bare (0001) β-Si₃N₄, surface N atom (bonded to 2 Si, and to C of the adsorbate; 0.3 Å below the adsorbate-free surface's top heavy atom) beside intact adsorbed C2H4, surface coverage 0.67 nm⁻² / HSE06 ΔSCF on r2SCAN+rVV10 geometries (remark: its lab check passed, but had no case like this; the surface is metastable, as it has a lower form) / N 1s core-level binding energy (CLBE, from the surface's pre-adsorption vacuum level, aligned to one measured peak): 404.11 eV / nitrogen 1s core-electron binding energy shift (ΔCEBE) from the same level in the substrate: 1.45 eV
wurtzite GaN, Ni in an interstitial position, charge 0, atom: N with 4 Ga at 1.87 to 1.96 Å, 3.5 Å from the defect / r2SCAN ΔSCF (remark: such values missed their lab check) / N 1s core-level shift relative to the perfect crystal: 0.17 eV / initial-state term of ΔE_B(N 1s) (defective minus perfect crystal): 0.20 eV / core-hole screening component of the nitrogen 1s XPS chemical shift vs. the defect-free crystal: -0.03 eV
Ag in Fm-3m, free-standing 0.71 nm thick (111) film, 3 atomic layers, with 6.9 N atoms/nm² adsorbed in an ordered layer on the top face, 300 K, current along [10-1] / PBEsol on rescaled r2SCAN geometries (remark: not checked against measurements) / width-normalised Sharvin conductance G_Sh/W: 4.44 G₀/nm / ballistic Landauer conductance per cross-sectional area G/A: 0.490 ×10¹⁵ S/m² / ballistic G/A as a fraction of the bulk value: 0.530 / electrical conductivity normalized to the bulk value for the same constant relaxation time: 0.279 / ballistic conductance relative to the clean film along the same crystal direction: 0.504
amorphous In-Ga-Zn oxide (In:Ga:Zn = 2:3:1), In atom (bonded to 5 O; to 6 O without the defect; 3.18 Å from the defect) at interstitial H (charge -1; as H on metal; nearest metals In at 1.8 Å, Ga at 1.9 Å, In at 2.5 Å, Zn at 2.6 Å and In at 3.2 Å) / DFT-r2SCAN (remark: not checked against measurements; a learned potential made the glass; usually not the lowest form at this charge; without the cell's charged background, about 0.2 eV higher per unit of positive charge; with the core hole its sign may differ) / initial-state indium 1s core-electron binding energy minus its mean value in the film without defects: 0.81 eV / initial-state In 1s core-level binding energy shift relative to the same atom in the defect-free structure: 0.15 eV
hydroxyl-covered monoclinic ZrO₂(-111) with a bridging OH density of 4.5 × 10¹⁴ cm⁻², C atom (bonded to H and 2 N; C-N 1.33 to 1.34 Å) of intact adsorbed 1,2,4-triazole, surface coverage 0.75 nm⁻² / r2SCAN+rVV10 / interatomic distance between bonded C and H atoms: 1.08 Å / z coordinate relative to the highest non-hydrogen atom of the slab without adsorbate: 2.7 Å
the aqueous cleavage of the In-N bond of InF2(H2O)-NHIn(OH)2(H2O) (a cluster model of InN) by OH⁻, 3 further explicit waters, etchant at 1 mol/L, hydrolysis / r2SCAN-D4/SMD//B3LYP-D4 (remark: this method missed its lab check; the change with temperature is unreliable; the metal has fewer neighbors than in many solids, so may react far more easily than its film; the metal may hold too few waters; ωB97M-V's barriers on metals are below measured ones; forms with a further bridge, which can be much lower, were left out) / log10 of the Eyring rate constant per bond (s⁻¹) at 80 °C and 1 M etchant: 4.1
Al-site Cu at the coincidence interface of RuAl(110) on O-terminated α-quartz SiO₂(0001), solute occupying the most compressed Al site, one per 1.26 nm², surface cells matched 10:6, rotated by 0°, SiO₂ strained 1.1% and -1% / DFT-r2SCAN (remark: not checked against measurements; an idealized interface, with no sites tried inside the SiO2; the partner has distorted; may not be fully relaxed; the host has moments that may be an artifact; the interface was relaxed in a higher electronic state) / segregation energy from substitutional solution in the RuAl bulk (negative when the solute is bound): 0.14 eV
the aqueous conversion of [Fe(C3H2O4)(OH)(H2O)2]⁻ (trigonal bipyramidal, quintet, ligand bound by 2 carboxyl O) to [Fe(C3H2O4)(OH)(H2O)]⁻ (tetrahedral, quintet, ligand bound by 2 carboxyl O), balanced by liquid water; ligand, in any protonation state: malonate / r2SCAN-D4/SMD//B3LYP-D4 with no outer waters (remark: not checked against measurements) / standard Gibbs free energy change at 25 °C: 8.0 kJ/mol